Computed values

the (111) Mg6In2N surface (Fm-3m, cubic) (10.2 Å film) was studied in r²SCAN+D3(BJ)-ATM+SOC, where its density of electronic states g(E) within roughly 0.2 eV on either side of the Fermi level equals 0.479 states/eV per atom.

Within HSE06, the (100) CaYZn4 surface (Immm, orthorhombic) (8.8 Å film) is found to have a density of electronic states g(E) within roughly 0.2 eV on either side of the Fermi level of 0.689 states/eV per atom.

Within WC, Sc3Cu2Al (P4/mmm) is found to have a density of electronic states g(E) within roughly 0.2 eV on either side of the Fermi level of 0.679 states/eV per atom.

Within PBEsol, NbMo (P4/nmm, tetragonal) is found to have a density of electronic states g(E) within roughly 0.2 eV on either side of the Fermi level of 0.622 states/eV per atom, a G_VRH of 83.22 GPa, a Young's modulus E in the Hill approximation of 222.9 GPa, a C11 of 339.7 GPa, a C12 of 209.9 GPa and a C13 of 149.3 GPa.

the (11-20) ZrFeSb surface (P6_3mc, hexagonal) (4.3 Å film) was studied in r²SCAN, where its density of electronic states g(E) within roughly 0.2 eV on either side of the Fermi level equals 0.672 states/eV per atom, its spin polarization near EF equals -26.19 % and its largest local magnetic moment (spin contribution) equals 3.013 Bohr magnetons.

Y3AlSe2 (Immm) was studied in r²SCAN, where its density of electronic states g(E) within roughly 0.2 eV on either side of the Fermi level equals 0.205 states/eV per atom.

The (010) surface of Nb5Al (Cmmm) (13.6 Å film) was studied in HSE06, where its density of electronic states g(E) within roughly 0.2 eV on either side of the Fermi level equals 0.724 states/eV per atom.

HP-LaPdSn was studied in r²SCAN+SOC, where its density of electronic states g(E) within roughly 0.2 eV on either side of the Fermi level equals 0.284 states/eV per atom.